First-principles data

1. amorphous 55.2Ta2O5-35.2Y2O3-9.5HfO2 (mol%): r2SCAN+rVV10 (remark: a learned potential made the glass) Cahill–Pohl κ_min at 300 K 0.81 W m-1 K-1, high-temperature limit of the Cahill-Pohl minimum thermal conductivity 0.88 W m-1 K-1, longitudinal elastic wave speed 4.42 km s⁻¹, transverse speed of sound 2.27 km s⁻¹
2. amorphous Si49Se51: r2SCAN+rVV10 (remark: a learned potential made the glass; its conductivities tend to be high) Cahill–Pohl κ_min at 300 K 0.42 W m-1 K-1, high-temperature limit of the Cahill-Pohl minimum thermal conductivity 0.44 W m-1 K-1, longitudinal elastic wave speed 3.32 km s⁻¹, transverse speed of sound 1.94 km s⁻¹
3. amorphous 37.6Al2O3-49.6HfO2-12.8Y2O3 (mol%): r2SCAN+rVV10 (remark: a learned potential made the glass) Cahill–Pohl κ_min at 300 K 1.1 W m-1 K-1, high-temperature limit of the Cahill-Pohl minimum thermal conductivity 1.3 W m-1 K-1, longitudinal elastic wave speed 5.71 km s⁻¹, transverse speed of sound 3.04 km s⁻¹
4. amorphous 71.8TiO2-23.7Ta2O5-4.5Lu2O3 (mol%): r2SCAN+rVV10 (remark: a learned potential made the glass) Cahill–Pohl κ_min at 300 K 0.91 W m-1 K-1, high-temperature limit of the Cahill-Pohl minimum thermal conductivity 1.0 W m-1 K-1, longitudinal elastic wave speed 4.68 km s⁻¹, transverse speed of sound 2.51 km s⁻¹
5. a-Si24C48N11H17 (2.018 g/cc): r2SCAN+rVV10 (remark: a learned potential made the glass) Cahill–Pohl κ_min at 300 K 1.5 W m-1 K-1, high-temperature limit of the Cahill-Pohl minimum thermal conductivity 2.0 W m-1 K-1, longitudinal elastic wave speed 8.55 km s⁻¹, transverse speed of sound 5.04 km s⁻¹
6. amorphous Si43H36N21 at 2.066 g/cm³: r2SCAN+rVV10 (remark: a learned potential made the glass) Cahill–Pohl κ_min at 300 K 1.2 W m-1 K-1, high-temperature limit of the Cahill-Pohl minimum thermal conductivity 1.5 W m-1 K-1, longitudinal elastic wave speed 6.78 km s⁻¹, transverse speed of sound 3.91 km s⁻¹
7. amorphous 59.5SnO2-10.7In2O3-21.4SiO2-8.3Ga2O3 (mol%): r2SCAN+rVV10 (remark: a learned potential made the glass) Cahill–Pohl κ_min at 300 K 0.98 W m-1 K-1, high-temperature limit of the Cahill-Pohl minimum thermal conductivity 1.1 W m-1 K-1, longitudinal elastic wave speed 5.20 km s⁻¹, transverse speed of sound 2.78 km s⁻¹
8. amorphous Zr–Si–O–N (23.9 at.% Zr, 11.8 at.% Si, 50.2 at.% O and 14.1 at.% N): r2SCAN+rVV10 (remark: a learned potential made the glass) Cahill–Pohl κ_min at 300 K 1.1 W m-1 K-1, high-temperature limit of the Cahill-Pohl minimum thermal conductivity 1.3 W m-1 K-1, longitudinal elastic wave speed 6.06 km s⁻¹, transverse speed of sound 3.22 km s⁻¹
9. amorphous 78Nb2O5-22La2O3 (mol%): r2SCAN+rVV10 (remark: a learned potential made the glass) Cahill–Pohl κ_min at 300 K 0.85 W m-1 K-1, high-temperature limit of the Cahill-Pohl minimum thermal conductivity 0.93 W m-1 K-1, longitudinal elastic wave speed 4.81 km s⁻¹, transverse speed of sound 2.52 km s⁻¹
10. amorphous 54ZnO-46SnO2 (mol%): r2SCAN+rVV10 (remark: a learned potential made the glass) Cahill–Pohl κ_min at 300 K 0.97 W m-1 K-1, high-temperature limit of the Cahill-Pohl minimum thermal conductivity 1.1 W m-1 K-1, longitudinal elastic wave speed 5.22 km s⁻¹, transverse speed of sound 2.63 km s⁻¹
11. amorphous 44.6SiO2-20.5Y2O3-34.9HfO2 (mol%): r2SCAN+rVV10 (remark: a learned potential made the glass) Cahill–Pohl κ_min at 300 K 0.89 W m-1 K-1, high-temperature limit of the Cahill-Pohl minimum thermal conductivity 0.99 W m-1 K-1, longitudinal elastic wave speed 4.85 km s⁻¹, transverse speed of sound 2.58 km s⁻¹
12. amorphous Si61B28Al11 oxide: r2SCAN+rVV10 (remark: a learned potential made the glass; the cells have voids) Cahill–Pohl κ_min at 300 K 1.0 W m-1 K-1, high-temperature limit of the Cahill-Pohl minimum thermal conductivity 1.2 W m-1 K-1, longitudinal elastic wave speed 5.60 km s⁻¹, transverse speed of sound 3.38 km s⁻¹
13. amorphous La50Nb19Hf17Bi14 oxide: r2SCAN+rVV10 (remark: a learned potential made the glass) Cahill–Pohl κ_min at 300 K 0.71 W m-1 K-1, high-temperature limit of the Cahill-Pohl minimum thermal conductivity 0.77 W m-1 K-1, longitudinal elastic wave speed 4.18 km s⁻¹, transverse speed of sound 2.17 km s⁻¹
14. amorphous Sb20Si13Te35Se32: r2SCAN+rVV10 (remark: a learned potential made the glass; its conductivities tend to be high) Cahill–Pohl κ_min at 300 K 0.24 W m-1 K-1, high-temperature limit of the Cahill-Pohl minimum thermal conductivity 0.24 W m-1 K-1, longitudinal elastic wave speed 2.19 km s⁻¹, transverse speed of sound 1.17 km s⁻¹
15. a-Sb39Ge8Te53: r2SCAN+rVV10 (remark: a learned potential made the glass; its conductivities tend to be high) Cahill–Pohl κ_min at 300 K 0.25 W m-1 K-1, high-temperature limit of the Cahill-Pohl minimum thermal conductivity 0.25 W m-1 K-1, longitudinal elastic wave speed 2.26 km s⁻¹, transverse speed of sound 1.25 km s⁻¹
16. a-Al0.58La0.42O0.644N0.571: r2SCAN+rVV10 (remark: a learned potential made the glass) Cahill–Pohl κ_min at 300 K 0.95 W m-1 K-1, high-temperature limit of the Cahill-Pohl minimum thermal conductivity 1.1 W m-1 K-1, longitudinal elastic wave speed 5.64 km s⁻¹, transverse speed of sound 2.94 km s⁻¹
17. amorphous Ti58Ta42 oxide: r2SCAN+rVV10 (remark: a learned potential made the glass) Cahill–Pohl κ_min at 300 K 0.95 W m-1 K-1, high-temperature limit of the Cahill-Pohl minimum thermal conductivity 1.1 W m-1 K-1, longitudinal elastic wave speed 4.90 km s⁻¹, transverse speed of sound 2.64 km s⁻¹
18. amorphous Al41Si35Ba24 oxide: r2SCAN+rVV10 (remark: a learned potential made the glass) Cahill–Pohl κ_min at 300 K 0.88 W m-1 K-1, high-temperature limit of the Cahill-Pohl minimum thermal conductivity 0.97 W m-1 K-1, longitudinal elastic wave speed 5.00 km s⁻¹, transverse speed of sound 2.75 km s⁻¹
19. amorphous Si85Ca15 oxide: r2SCAN+rVV10 (remark: a learned potential made the glass) Cahill–Pohl κ_min at 300 K 1.0 W m-1 K-1, high-temperature limit of the Cahill-Pohl minimum thermal conductivity 1.2 W m-1 K-1, longitudinal elastic wave speed 5.68 km s⁻¹, transverse speed of sound 3.35 km s⁻¹
20. a-Ge40Te60: r2SCAN+rVV10 (remark: a learned potential made the glass; its conductivities tend to be high) Cahill–Pohl κ_min at 300 K 0.28 W m-1 K-1, high-temperature limit of the Cahill-Pohl minimum thermal conductivity 0.28 W m-1 K-1, longitudinal elastic wave speed 2.41 km s⁻¹, transverse speed of sound 1.33 km s⁻¹
21. a-Si53C10N11H26 (2.254 g/cc): r2SCAN+rVV10 (remark: a learned potential made the glass; the alloy has partly unmixed) Cahill–Pohl κ_min at 300 K 1.3 W m-1 K-1, high-temperature limit of the Cahill-Pohl minimum thermal conductivity 1.6 W m-1 K-1, longitudinal elastic wave speed 7.69 km s⁻¹, transverse speed of sound 4.40 km s⁻¹
22. a-Sb50Se50: r2SCAN+rVV10 (remark: a learned potential made the glass; its conductivities tend to be high) Cahill–Pohl κ_min at 300 K 0.27 W m-1 K-1, high-temperature limit of the Cahill-Pohl minimum thermal conductivity 0.27 W m-1 K-1, longitudinal elastic wave speed 2.31 km s⁻¹, transverse speed of sound 1.24 km s⁻¹
23. a-Sb55In13Se32: r2SCAN+rVV10 (remark: a learned potential made the glass; its conductivities tend to be high) Cahill–Pohl κ_min at 300 K 0.32 W m-1 K-1, high-temperature limit of the Cahill-Pohl minimum thermal conductivity 0.32 W m-1 K-1, longitudinal elastic wave speed 2.65 km s⁻¹, transverse speed of sound 1.48 km s⁻¹
24. a-Hf0.85Si0.15O0.8N0.8: r2SCAN+rVV10 (remark: a learned potential made the glass) Cahill–Pohl κ_min at 300 K 0.94 W m-1 K-1, high-temperature limit of the Cahill-Pohl minimum thermal conductivity 1.0 W m-1 K-1, longitudinal elastic wave speed 4.99 km s⁻¹, transverse speed of sound 2.58 km s⁻¹
25. amorphous 31.6Ta2O5-34.2WO3-22.4GeO2-11.8TiO2 (mol%): r2SCAN+rVV10 (remark: a learned potential made the glass; the cells have voids) Cahill–Pohl κ_min at 300 K 0.64 W m-1 K-1, high-temperature limit of the Cahill-Pohl minimum thermal conductivity 0.67 W m-1 K-1, longitudinal elastic wave speed 3.38 km s⁻¹, transverse speed of sound 2.01 km s⁻¹
26. amorphous Al64Sr22Hf7Si7 oxide: r2SCAN+rVV10 (remark: a learned potential made the glass) Cahill–Pohl κ_min at 300 K 1.1 W m-1 K-1, high-temperature limit of the Cahill-Pohl minimum thermal conductivity 1.2 W m-1 K-1, longitudinal elastic wave speed 5.89 km s⁻¹, transverse speed of sound 3.14 km s⁻¹
27. amorphous Si45Te55: r2SCAN+rVV10 (remark: a learned potential made the glass; its conductivities tend to be high) Cahill–Pohl κ_min at 300 K 0.30 W m-1 K-1, high-temperature limit of the Cahill-Pohl minimum thermal conductivity 0.31 W m-1 K-1, longitudinal elastic wave speed 2.65 km s⁻¹, transverse speed of sound 1.50 km s⁻¹
28. amorphous Al36Ge30Zr19La15 oxide: r2SCAN+rVV10 (remark: a learned potential made the glass) Cahill–Pohl κ_min at 300 K 1.0 W m-1 K-1, high-temperature limit of the Cahill-Pohl minimum thermal conductivity 1.2 W m-1 K-1, longitudinal elastic wave speed 5.56 km s⁻¹, transverse speed of sound 2.93 km s⁻¹
29. amorphous Si37B33Al30 oxide: r2SCAN+rVV10 (remark: a learned potential made the glass) Cahill–Pohl κ_min at 300 K 1.0 W m-1 K-1, high-temperature limit of the Cahill-Pohl minimum thermal conductivity 1.2 W m-1 K-1, longitudinal elastic wave speed 5.47 km s⁻¹, transverse speed of sound 3.17 km s⁻¹
30. a-Al0.51Mg0.29Y0.2O1.143N0.141: r2SCAN+rVV10 (remark: a learned potential made the glass) Cahill–Pohl κ_min at 300 K 1.2 W m-1 K-1, high-temperature limit of the Cahill-Pohl minimum thermal conductivity 1.5 W m-1 K-1, longitudinal elastic wave speed 7.01 km s⁻¹, transverse speed of sound 3.78 km s⁻¹
31. amorphous C92H8 at 2.359 g/cm³: r2SCAN+rVV10 (remark: a learned potential made the glass) Cahill–Pohl κ_min at 300 K 1.9 W m-1 K-1, high-temperature limit of the Cahill-Pohl minimum thermal conductivity 3.9 W m-1 K-1, longitudinal elastic wave speed 12.6 km s⁻¹, transverse speed of sound 7.38 km s⁻¹
32. a-Ge31Sb23As8Te38: r2SCAN+rVV10 (remark: a learned potential made the glass; its conductivities tend to be high) Cahill–Pohl κ_min at 300 K 0.30 W m-1 K-1, high-temperature limit of the Cahill-Pohl minimum thermal conductivity 0.30 W m-1 K-1, longitudinal elastic wave speed 2.58 km s⁻¹, transverse speed of sound 1.41 km s⁻¹